- gas-phase proton-transfer reaction ZnCl₂ + H₂O₂ → Zn(OOH)Cl + HCl: collision-limit rate theory on PW6B95-D3(BJ)//ωB97X-D3(BJ) (remark: the same calculation in ωB97M-V missed its lab check on rates; no saddle was found, and the real rate may be far lower) log10 k∞ at 100 °C (upper limit, k∞ in cm³ molecule⁻¹ s⁻¹) -21.5, log10 k∞ at 200 °C (upper limit, k∞ in cm³ molecule⁻¹ s⁻¹) -18.8, log10 k∞ at 300 °C (upper limit, k∞ in cm³ molecule⁻¹ s⁻¹) -17.0, log10 k∞ at 400 °C (upper limit, k∞ in cm³ molecule⁻¹ s⁻¹) -15.7
- gas-phase proton-transfer reaction SnCl₂ + CH₃OH → Sn(CH₃O)Cl + HCl: collision-limit rate theory on r²SCAN-D4//ωB97X-D3(BJ) (remark: the same calculation in ωB97M-V missed its lab check on rates; no saddle was found, and the real rate may be far lower) log10 k∞ at 100 °C (upper limit, k∞ in cm³ molecule⁻¹ s⁻¹) -16.9, log10 k∞ at 200 °C (upper limit, k∞ in cm³ molecule⁻¹ s⁻¹) -15.4, log10 k∞ at 300 °C (upper limit, k∞ in cm³ molecule⁻¹ s⁻¹) -14.5, log10 k∞ at 400 °C (upper limit, k∞ in cm³ molecule⁻¹ s⁻¹) -13.8
- the gas-phase protolysis GaF3 + CH3OH → Ga(CH3O)F2 + HF: collision-limit rate theory on ωB97M-V//ωB97X-D3(BJ) (remark: this method missed its lab check on rates; no saddle was found, and the real rate may be far lower; the pair may be trapped as a complex) log10 k∞ at 100 °C (upper limit, k∞ in cm³ molecule⁻¹ s⁻¹) -11.8, log10 k∞ at 200 °C (upper limit, k∞ in cm³ molecule⁻¹ s⁻¹) -11.3, log10 k∞ at 300 °C (upper limit, k∞ in cm³ molecule⁻¹ s⁻¹) -10.9, log10 k∞ at 400 °C (upper limit, k∞ in cm³ molecule⁻¹ s⁻¹) -10.7
- ligand-exchange pathway from Ta(CH₃)₃Cl₂ + Al(CH₃)₃ to Ta(CH₃)₄Cl + Al(CH₃)₂Cl in the gas phase: collision-limit rate theory on ωB97M-V//ωB97X-D3(BJ) (remark: not checked against measurements; no saddle was found, and the real rate may be far lower) log10 k∞ at 100 °C (upper limit, k∞ in cm³ molecule⁻¹ s⁻¹) -11.3, log10 k∞ at 200 °C (upper limit, k∞ in cm³ molecule⁻¹ s⁻¹) -10.6, log10 k∞ at 300 °C (upper limit, k∞ in cm³ molecule⁻¹ s⁻¹) -10.2, log10 k∞ at 400 °C (upper limit, k∞ in cm³ molecule⁻¹ s⁻¹) -9.9
- the gas-phase ligand exchange ScBr3 + AlH3 → ScHBr2 + AlH2Br: collision-limit rate theory on PBE0-D3(BJ)//ωB97X-D3(BJ) (remark: not checked against measurements; no saddle was found, and the real rate may be far lower; the pair may be trapped as a complex) log10 k∞ at 100 °C (upper limit, k∞ in cm³ molecule⁻¹ s⁻¹) -16.6, log10 k∞ at 200 °C (upper limit, k∞ in cm³ molecule⁻¹ s⁻¹) -14.6, log10 k∞ at 300 °C (upper limit, k∞ in cm³ molecule⁻¹ s⁻¹) -13.3, log10 k∞ at 400 °C (upper limit, k∞ in cm³ molecule⁻¹ s⁻¹) -12.4
- ligand-exchange pathway from YCl₃ + Si₂H₆ to YHCl₂ + SiH₃SiH₂Cl in the gas phase: collision-limit rate theory on CCSD(T)//ωB97X-D3(BJ) (remark: not checked against measurements; no saddle was found, and the real rate may be far lower) log10 k∞ at 100 °C (upper limit, k∞ in cm³ molecule⁻¹ s⁻¹) -29.1, log10 k∞ at 200 °C (upper limit, k∞ in cm³ molecule⁻¹ s⁻¹) -24.6, log10 k∞ at 300 °C (upper limit, k∞ in cm³ molecule⁻¹ s⁻¹) -21.6, log10 k∞ at 400 °C (upper limit, k∞ in cm³ molecule⁻¹ s⁻¹) -19.5
- ligand-exchange pathway from AlF₃ + AlCl₃ to AlClF₂ + AlCl₂F in the gas phase: collision-limit rate theory on PBE0-D3(BJ)//ωB97X-D3(BJ) (remark: not checked against measurements; no saddle was found, and the real rate may be far lower; the pair may be trapped as a complex) log10 k∞ at 100 °C (upper limit, k∞ in cm³ molecule⁻¹ s⁻¹) -9.6, log10 k∞ at 200 °C (upper limit, k∞ in cm³ molecule⁻¹ s⁻¹) -9.5, log10 k∞ at 300 °C (upper limit, k∞ in cm³ molecule⁻¹ s⁻¹) -9.5, log10 k∞ at 400 °C (upper limit, k∞ in cm³ molecule⁻¹ s⁻¹) -9.4
- gas-phase proton-transfer reaction AlH(CH₃)₂ + HI → Al(CH₃)₂I + H₂: collision theory for hard spheres 5 Å across (remark: not checked against measurements; no saddle was found, and the real rate may be far lower; a second search found a slower path, over a saddle) log10 k∞ at 100 °C (upper limit, k∞ in cm³ molecule⁻¹ s⁻¹) -9.5, log10 k∞ at 200 °C (upper limit, k∞ in cm³ molecule⁻¹ s⁻¹) -9.4, log10 k∞ at 300 °C (upper limit, k∞ in cm³ molecule⁻¹ s⁻¹) -9.4, log10 k∞ at 400 °C (upper limit, k∞ in cm³ molecule⁻¹ s⁻¹) -9.3
- the gas-phase ligand exchange ZrF4 + Al(CH3)2Cl → ZrClF3 + Al(CH3)2F: collision-limit rate theory on ωB97M-V//ωB97X-D3(BJ) (remark: not checked against measurements; no saddle was found, and the real rate may be far lower; the pair may be trapped as a complex) log10 k∞ at 100 °C (upper limit, k∞ in cm³ molecule⁻¹ s⁻¹) -9.6, log10 k∞ at 200 °C (upper limit, k∞ in cm³ molecule⁻¹ s⁻¹) -9.6, log10 k∞ at 300 °C (upper limit, k∞ in cm³ molecule⁻¹ s⁻¹) -9.5, log10 k∞ at 400 °C (upper limit, k∞ in cm³ molecule⁻¹ s⁻¹) -9.5
- gas-phase proton-transfer reaction ScCl₃ + CH₃OH → Sc(CH₃O)Cl₂ + HCl: collision-limit rate theory on CCSD(T)//ωB97X-D3(BJ) (remark: the same calculation in ωB97M-V missed its lab check on rates; no saddle was found, and the real rate may be far lower; the pair may be trapped as a complex) log10 k∞ at 100 °C (upper limit, k∞ in cm³ molecule⁻¹ s⁻¹) -10.1, log10 k∞ at 200 °C (upper limit, k∞ in cm³ molecule⁻¹ s⁻¹) -9.9, log10 k∞ at 300 °C (upper limit, k∞ in cm³ molecule⁻¹ s⁻¹) -9.8, log10 k∞ at 400 °C (upper limit, k∞ in cm³ molecule⁻¹ s⁻¹) -9.7
- gas-phase proton-transfer reaction ZrCl₄ + HCOOH → Zr(HCOO)Cl₃ + HCl: collision-limit rate theory on ωB97M-V//ωB97X-D3(BJ) (remark: this method missed its lab check on rates; no saddle was found, and the real rate may be far lower) log10 k∞ at 100 °C (upper limit, k∞ in cm³ molecule⁻¹ s⁻¹) -9.8, log10 k∞ at 200 °C (upper limit, k∞ in cm³ molecule⁻¹ s⁻¹) -9.7, log10 k∞ at 300 °C (upper limit, k∞ in cm³ molecule⁻¹ s⁻¹) -9.7, log10 k∞ at 400 °C (upper limit, k∞ in cm³ molecule⁻¹ s⁻¹) -9.7
- ligand-exchange pathway from MoO₂Br₂ + Al(CH₃)₂Cl to MoO₂BrCl + Al(CH₃)₂Br in the gas phase: collision-limit rate theory on PBE0-D3(BJ)//ωB97X-D3(BJ) (remark: not checked against measurements; no saddle was found, and the real rate may be far lower) log10 k∞ at 100 °C (upper limit, k∞ in cm³ molecule⁻¹ s⁻¹) -10.2, log10 k∞ at 200 °C (upper limit, k∞ in cm³ molecule⁻¹ s⁻¹) -10.0, log10 k∞ at 300 °C (upper limit, k∞ in cm³ molecule⁻¹ s⁻¹) -9.9, log10 k∞ at 400 °C (upper limit, k∞ in cm³ molecule⁻¹ s⁻¹) -9.8
- formation of Al(SiCl₃)Cl₂ from AlCl₃ and SiCl₂ via gas-phase insertion: collision-limit rate theory on ωB97M-V//ωB97X-D3(BJ) (remark: this method missed its lab check on rates; no saddle was found, and the real rate may be far lower; may be far slower at low pressure) log10 k∞ at 100 °C (upper limit, k∞ in cm³ molecule⁻¹ s⁻¹) -9.5, log10 k∞ at 200 °C (upper limit, k∞ in cm³ molecule⁻¹ s⁻¹) -9.5, log10 k∞ at 300 °C (upper limit, k∞ in cm³ molecule⁻¹ s⁻¹) -9.5, log10 k∞ at 400 °C (upper limit, k∞ in cm³ molecule⁻¹ s⁻¹) -9.5
- gas-phase protolysis Rh(acac)(cod) + CH3OH → Rh(CH3O)(cod) + Hacac, Hacac: acetylacetone (enol), acac: acetylacetonate, cod: 1,5-cyclooctadiene: collision-limit rate theory on r²SCAN-D4//ωB97X-D3(BJ) (remark: the same calculation in ωB97M-V missed its lab check on rates; no saddle was found, and the real rate may be far lower) log10 k∞ at 100 °C (upper limit, k∞ in cm³ molecule⁻¹ s⁻¹) -25.5, log10 k∞ at 200 °C (upper limit, k∞ in cm³ molecule⁻¹ s⁻¹) -21.8, log10 k∞ at 300 °C (upper limit, k∞ in cm³ molecule⁻¹ s⁻¹) -19.3, log10 k∞ at 400 °C (upper limit, k∞ in cm³ molecule⁻¹ s⁻¹) -17.6
- ligand-exchange pathway from PtCl₂(CO)₂ + AlH(CH₃)₂ to PtHCl(CO)₂ + Al(CH₃)₂Cl in the gas phase: collision theory for hard spheres 5 Å across (remark: not checked against measurements; no saddle was found, and the real rate may be far lower) log10 k∞ at 100 °C (upper limit, k∞ in cm³ molecule⁻¹ s⁻¹) -9.5, log10 k∞ at 200 °C (upper limit, k∞ in cm³ molecule⁻¹ s⁻¹) -9.5, log10 k∞ at 300 °C (upper limit, k∞ in cm³ molecule⁻¹ s⁻¹) -9.4, log10 k∞ at 400 °C (upper limit, k∞ in cm³ molecule⁻¹ s⁻¹) -9.4
- the gas-phase protolysis Al(N(CH3)2)3 + HCl → Al(N(CH3)2)2Cl + HN(CH3)2: collision theory for hard spheres 5 Å across (remark: not checked against measurements; no saddle was found, and the real rate may be far lower; the pair may be trapped as a complex) log10 k∞ at 100 °C (upper limit, k∞ in cm³ molecule⁻¹ s⁻¹) -9.4, log10 k∞ at 200 °C (upper limit, k∞ in cm³ molecule⁻¹ s⁻¹) -9.3, log10 k∞ at 300 °C (upper limit, k∞ in cm³ molecule⁻¹ s⁻¹) -9.3, log10 k∞ at 400 °C (upper limit, k∞ in cm³ molecule⁻¹ s⁻¹) -9.3
- the gas-phase protolysis RhCl(PF3)2 + CH3OH → Rh(CH3O)(PF3)2 + HCl: collision-limit rate theory on r²SCAN-D4//ωB97X-D3(BJ) (remark: the same calculation in ωB97M-V missed its lab check on rates; no saddle was found, and the real rate may be far lower) log10 k∞ at 100 °C (upper limit, k∞ in cm³ molecule⁻¹ s⁻¹) -18.3, log10 k∞ at 200 °C (upper limit, k∞ in cm³ molecule⁻¹ s⁻¹) -16.7, log10 k∞ at 300 °C (upper limit, k∞ in cm³ molecule⁻¹ s⁻¹) -15.7, log10 k∞ at 400 °C (upper limit, k∞ in cm³ molecule⁻¹ s⁻¹) -14.9
- ligand-exchange pathway from ScBr₃ + Al(CH₃)₃ to Sc(CH₃)Br₂ + Al(CH₃)₂Br in the gas phase: collision-limit rate theory on PBE0-D3(BJ)//ωB97X-D3(BJ) (remark: not checked against measurements; no saddle was found, and the real rate may be far lower; the pair may be trapped as a complex) log10 k∞ at 100 °C (upper limit, k∞ in cm³ molecule⁻¹ s⁻¹) -14.4, log10 k∞ at 200 °C (upper limit, k∞ in cm³ molecule⁻¹ s⁻¹) -13.0, log10 k∞ at 300 °C (upper limit, k∞ in cm³ molecule⁻¹ s⁻¹) -12.1, log10 k∞ at 400 °C (upper limit, k∞ in cm³ molecule⁻¹ s⁻¹) -11.4
- SiH₃ + H₂O abstraction channel of the gas-phase SiH₄ + OH reaction: collision theory for hard spheres 5 Å across (remark: not checked against measurements; no saddle was found, and the real rate may be far lower) log10 k∞ at 100 °C (upper limit, k∞ in cm³ molecule⁻¹ s⁻¹) -9.2, log10 k∞ at 200 °C (upper limit, k∞ in cm³ molecule⁻¹ s⁻¹) -9.1, log10 k∞ at 300 °C (upper limit, k∞ in cm³ molecule⁻¹ s⁻¹) -9.1, log10 k∞ at 400 °C (upper limit, k∞ in cm³ molecule⁻¹ s⁻¹) -9.1
- gas-phase oxidative addition IrCp(CO) + SiH2Cl2 → IrH(SiHCl2)Cp(CO): collision theory for hard spheres 5 Å across (remark: not checked against measurements; no saddle was found, and the real rate may be far lower; needs a change of spin, so may be far slower; may be far slower at low pressure) common logarithm of an upper bound on the second-order rate constant in cm³/molecule/s (100 °C, singlet reaction path, infinite-pressure limit) -9.6, common logarithm of an upper bound on the second-order rate constant in cm³/molecule/s (200 °C, singlet reaction path, infinite-pressure limit) -9.5, common logarithm of an upper bound on the second-order rate constant in cm³/molecule/s (300 °C, singlet reaction path, infinite-pressure limit) -9.5, common logarithm of an upper bound on the second-order rate constant in cm³/molecule/s (400 °C, singlet reaction path, infinite-pressure limit) -9.5
- ligand-exchange pathway from NiCl₂ + AlH₃ to NiHCl + AlH₂Cl in the gas phase: collision-limit rate theory on CCSD(T)//ωB97X-D3(BJ) (remark: not checked against measurements; no saddle was found, and the real rate may be far lower; a large T1 diagnostic; the pair may be trapped as a complex) log10 k∞ at 100 °C (upper limit, k∞ in cm³ molecule⁻¹ s⁻¹) -9.3, log10 k∞ at 200 °C (upper limit, k∞ in cm³ molecule⁻¹ s⁻¹) -9.3, log10 k∞ at 300 °C (upper limit, k∞ in cm³ molecule⁻¹ s⁻¹) -9.3, log10 k∞ at 400 °C (upper limit, k∞ in cm³ molecule⁻¹ s⁻¹) -9.2
- the gas-phase protolysis AlCl3 + (CH3)3CNH2 → Al((CH3)3CNH)Cl2 + HCl: collision-limit rate theory on PW6B95-D3(BJ)//ωB97X-D3(BJ) (remark: the same calculation in ωB97M-V missed its lab check on rates; no saddle was found, and the real rate may be far lower; the pair may be trapped as a complex) log10 k∞ at 100 °C (upper limit, k∞ in cm³ molecule⁻¹ s⁻¹) -18.0, log10 k∞ at 200 °C (upper limit, k∞ in cm³ molecule⁻¹ s⁻¹) -16.4, log10 k∞ at 300 °C (upper limit, k∞ in cm³ molecule⁻¹ s⁻¹) -15.4, log10 k∞ at 400 °C (upper limit, k∞ in cm³ molecule⁻¹ s⁻¹) -14.7
- the gas-phase protolysis CuCl + HN(CH3)2 → Cu(N(CH3)2) + HCl: collision-limit rate theory on PBE0-D3(BJ)//ωB97X-D3(BJ) (remark: the same calculation in ωB97M-V missed its lab check on rates; no saddle was found, and the real rate may be far lower; the pair may be trapped as a complex) log10 k∞ at 100 °C (upper limit, k∞ in cm³ molecule⁻¹ s⁻¹) -30.1, log10 k∞ at 200 °C (upper limit, k∞ in cm³ molecule⁻¹ s⁻¹) -25.7, log10 k∞ at 300 °C (upper limit, k∞ in cm³ molecule⁻¹ s⁻¹) -22.8, log10 k∞ at 400 °C (upper limit, k∞ in cm³ molecule⁻¹ s⁻¹) -20.8
- ligand-exchange pathway from HfCl₄ + Al(CH₃)₃ to Hf(CH₃)Cl₃ + Al(CH₃)₂Cl in the gas phase: collision-limit rate theory on PBE0-D3(BJ)//ωB97X-D3(BJ) (remark: not checked against measurements; no saddle was found, and the real rate may be far lower) log10 k∞ at 100 °C (upper limit, k∞ in cm³ molecule⁻¹ s⁻¹) -10.2, log10 k∞ at 200 °C (upper limit, k∞ in cm³ molecule⁻¹ s⁻¹) -9.9, log10 k∞ at 300 °C (upper limit, k∞ in cm³ molecule⁻¹ s⁻¹) -9.7, log10 k∞ at 400 °C (upper limit, k∞ in cm³ molecule⁻¹ s⁻¹) -9.6
- formation of MoO₂(SiBrCl₂)Br from MoO₂Br₂ and SiCl₂ via gas-phase insertion: collision theory for hard spheres 5 Å across (remark: not checked against measurements; no saddle was found, and the real rate may be far lower; may be far slower at low pressure) log10 k∞ at 100 °C (upper limit, k∞ in cm³ molecule⁻¹ s⁻¹) -9.6, log10 k∞ at 200 °C (upper limit, k∞ in cm³ molecule⁻¹ s⁻¹) -9.5, log10 k∞ at 300 °C (upper limit, k∞ in cm³ molecule⁻¹ s⁻¹) -9.5, log10 k∞ at 400 °C (upper limit, k∞ in cm³ molecule⁻¹ s⁻¹) -9.5
- the gas-phase ligand exchange CoCp2 + AlCl3 → CoCpCl + AlCpCl2: collision-limit rate theory on ωB97M-V//ωB97X-D3(BJ) (remark: not checked against measurements; no saddle was found, and the real rate may be far lower; needs a change of spin, so may be far slower) log10 of an upper bound on the rate constant in cm³ molecule⁻¹ s⁻¹ (100 °C, quartet path, high-pressure limit) -13.7, log10 of an upper bound on the rate constant in cm³ molecule⁻¹ s⁻¹ (200 °C, quartet path, high-pressure limit) -12.3, log10 of an upper bound on the rate constant in cm³ molecule⁻¹ s⁻¹ (300 °C, quartet path, high-pressure limit) -11.5, log10 of an upper bound on the rate constant in cm³ molecule⁻¹ s⁻¹ (400 °C, quartet path, high-pressure limit) -10.9
- ligand-exchange pathway from RhCl₃ + Si₂H₆ to RhHCl₂ + SiH₃SiH₂Cl in the gas phase: collision theory for hard spheres 5 Å across (remark: not checked against measurements; no saddle was found, and the real rate may be far lower; one step's saddle wasn't found in DFT; needs a change of spin, so may be far slower) common logarithm of an upper bound on the second-order rate constant in cm³/molecule/s (100 °C, singlet reaction path, infinite-pressure limit) -9.5, common logarithm of an upper bound on the second-order rate constant in cm³/molecule/s (200 °C, singlet reaction path, infinite-pressure limit) -9.4, common logarithm of an upper bound on the second-order rate constant in cm³/molecule/s (300 °C, singlet reaction path, infinite-pressure limit) -9.4, common logarithm of an upper bound on the second-order rate constant in cm³/molecule/s (400 °C, singlet reaction path, infinite-pressure limit) -9.4
- gas-phase proton-transfer reaction IrCl(CO)₃ + CH₃OH → Ir(CH₃O)(CO)₃ + HCl: collision-limit rate theory on PBE0-D3(BJ)//ωB97X-D3(BJ) (remark: the same calculation in ωB97M-V missed its lab check on rates; no saddle was found, and the real rate may be far lower) log10 k∞ at 100 °C (upper limit, k∞ in cm³ molecule⁻¹ s⁻¹) -23.1, log10 k∞ at 200 °C (upper limit, k∞ in cm³ molecule⁻¹ s⁻¹) -20.3, log10 k∞ at 300 °C (upper limit, k∞ in cm³ molecule⁻¹ s⁻¹) -18.5, log10 k∞ at 400 °C (upper limit, k∞ in cm³ molecule⁻¹ s⁻¹) -17.2
- gas-phase silylation reaction ScCl₃ + SiHCl₃ → Sc(SiCl₃)Cl₂ + HCl: collision-limit rate theory on ωB97M-V//ωB97X-D3(BJ) (remark: not checked against measurements; no saddle was found, and the real rate may be far lower; a second search found a slower path, over a saddle) log10 k∞ at 100 °C (upper limit, k∞ in cm³ molecule⁻¹ s⁻¹) -30.4, log10 k∞ at 200 °C (upper limit, k∞ in cm³ molecule⁻¹ s⁻¹) -26.1, log10 k∞ at 300 °C (upper limit, k∞ in cm³ molecule⁻¹ s⁻¹) -23.2, log10 k∞ at 400 °C (upper limit, k∞ in cm³ molecule⁻¹ s⁻¹) -21.3
- gas-phase oxidative addition Rh(C2H4)Cp + SiH4 → RhH(C2H4)(SiH3)Cp: collision theory for hard spheres 5 Å across (remark: not checked against measurements; no saddle was found, and the real rate may be far lower; may be far slower at low pressure) log10 k∞ at 100 °C (upper limit, k∞ in cm³ molecule⁻¹ s⁻¹) -9.4, log10 k∞ at 200 °C (upper limit, k∞ in cm³ molecule⁻¹ s⁻¹) -9.3, log10 k∞ at 300 °C (upper limit, k∞ in cm³ molecule⁻¹ s⁻¹) -9.3, log10 k∞ at 400 °C (upper limit, k∞ in cm³ molecule⁻¹ s⁻¹) -9.2
- ligand-exchange pathway from AlCl₃ + AlH(CH₃)₂ to AlHCl₂ + Al(CH₃)₂Cl in the gas phase: collision theory for hard spheres 5 Å across (remark: not checked against measurements; no saddle was found, and the real rate may be far lower; the pair may be trapped as a complex) log10 k∞ at 100 °C (upper limit, k∞ in cm³ molecule⁻¹ s⁻¹) -9.5, log10 k∞ at 200 °C (upper limit, k∞ in cm³ molecule⁻¹ s⁻¹) -9.4, log10 k∞ at 300 °C (upper limit, k∞ in cm³ molecule⁻¹ s⁻¹) -9.4, log10 k∞ at 400 °C (upper limit, k∞ in cm³ molecule⁻¹ s⁻¹) -9.3
- the gas-phase ligand exchange Ti(N(CH3)2)4 + AlH(CH3)2 → TiH(N(CH3)2)3 + Al(N(CH3)2)(CH3)2: collision-limit rate theory on ωB97M-V//ωB97X-D3(BJ) (remark: not checked against measurements; no saddle was found, and the real rate may be far lower) log10 k∞ at 100 °C (upper limit, k∞ in cm³ molecule⁻¹ s⁻¹) -9.7, log10 k∞ at 200 °C (upper limit, k∞ in cm³ molecule⁻¹ s⁻¹) -9.7, log10 k∞ at 300 °C (upper limit, k∞ in cm³ molecule⁻¹ s⁻¹) -9.6, log10 k∞ at 400 °C (upper limit, k∞ in cm³ molecule⁻¹ s⁻¹) -9.6